DFT results

BaBrKSe (P4/mmm, No. 123) by r²SCAN with spin–orbit coupling -> valence spin splitting 0.00 meV, valence spin splitting coefficient α 0.00 eV Å, conduction spin splitting 0.00 meV, conduction spin splitting coefficient α 0.00 eV Å
AlF$_6$Na$_2$Rb (P2$_1$/c, No. 14) by r²SCAN with spin–orbit coupling -> valence spin splitting 0.00 meV, valence spin splitting coefficient α 0.00 eV Å, conduction spin splitting 0.00 meV, conduction spin splitting coefficient α 0.00 eV Å
C$_{12}$H$_{10}$Li$_2$O$_6$ (C2/c, No. 15) by r²SCAN with spin–orbit coupling -> valence spin splitting 0.00 meV, valence spin splitting coefficient α 0.00 eV Å, conduction spin splitting 0.00 meV, conduction spin splitting coefficient α 0.00 eV Å
CdCl$_2$Cs$_2$I$_2$ (I4/mmm, No. 139) by r²SCAN with spin–orbit coupling -> valence spin splitting 0.00 meV, valence spin splitting coefficient α 0.00 eV Å, conduction spin splitting 0.00 meV, conduction spin splitting coefficient α 0.00 eV Å
Tl2InAlSe4 (C2) by r²SCAN with spin–orbit coupling -> valence spin splitting 6 meV, conduction spin splitting 250 meV
C$_{12}$H$_7$N$_3$OS (Cc, No. 9) by r²SCAN with spin–orbit coupling -> valence spin splitting 0.00 meV, conduction spin splitting 0.00 meV
Li2ThBr6 (P-31m) by r²SCAN with spin–orbit coupling -> valence spin splitting 0.00 meV, valence spin splitting coefficient α 0.00 eV Å, conduction spin splitting 0.00 meV, conduction spin splitting coefficient α 0.00 eV Å
F$_6$Rb$_2$Th (P$\bar{6}$2m, No. 189) by r²SCAN with spin–orbit coupling -> valence spin splitting 34 meV, conduction spin splitting 0.00 meV
Ba$_3$Br$_2$O$_8$Te$_3$ (Pnma, No. 62) by r²SCAN with spin–orbit coupling -> valence spin splitting 0.00 meV, valence spin splitting coefficient α 0.00 eV Å, conduction spin splitting 0.00 meV, conduction spin splitting coefficient α 0.00 eV Å
AsCsLi (C2/m, No. 12) by r²SCAN with spin–orbit coupling -> valence spin splitting 0.00 meV, valence spin splitting coefficient α 0.00 eV Å, conduction spin splitting 0.00 meV, conduction spin splitting coefficient α 0.00 eV Å
As$_4$Cd$_2$Ge (Pnma, No. 62) by r²SCAN with spin–orbit coupling -> valence spin splitting 0.00 meV, valence spin splitting coefficient α 0.00 eV Å, conduction spin splitting 0.00 meV, conduction spin splitting coefficient α 0.00 eV Å
Cs$_3$LaO$_6$Sb$_2$ (P$\bar{3}$m1, No. 164) by r²SCAN with spin–orbit coupling -> valence spin splitting 0.00 meV, valence spin splitting coefficient α 0.00 eV Å, conduction spin splitting 0.00 meV, conduction spin splitting coefficient α 0.00 eV Å
K4BiSc3O8 (R-3m) by r²SCAN with spin–orbit coupling -> valence spin splitting 0.00 meV, valence spin splitting coefficient α 0.00 eV Å, conduction spin splitting 0.00 meV, conduction spin splitting coefficient α 0.00 eV Å
Al2S3 (Cc) by r²SCAN with spin–orbit coupling -> valence spin splitting 1 meV, conduction spin splitting 1 meV
Br$_8$Na$_2$Sn$_3$ (C2/m, No. 12) by r²SCAN with spin–orbit coupling -> valence spin splitting 0.00 meV, valence spin splitting coefficient α 0.00 eV Å, conduction spin splitting 0.00 meV, conduction spin splitting coefficient α 0.00 eV Å
LaS$_3$Y (P2$_1$/m, No. 11) by r²SCAN with spin–orbit coupling -> valence spin splitting 0.00 meV, valence spin splitting coefficient α 0.00 eV Å, conduction spin splitting 0.00 meV, conduction spin splitting coefficient α 0.00 eV Å